| Compound | System | Method | Remark | log10 of the forward rate constant in s⁻¹ at 200 °C, per site at unit coverages | log10 of the forward rate constant in s⁻¹ at 300 °C, per site at unit coverages | log10 of the forward rate constant in s⁻¹ at 400 °C, per site at unit coverages |
|---|---|---|---|---|---|---|
| reaction MoCp(CO)2(NO)* + H* → Mo(CO)2(NO)* + CpH* on Mo(110) precovered with 11.4 H per nm² | in-plane cell area 1.75 nm² | harmonic transition-state theory on RPBE//rev-vdW-DF2 | an adsorbed state may be short-lived; only an estimate, as no saddle converged; may be too fast, as any rise to the separated fragments isn't counted | -36.4 | -27.3 | -20.9 |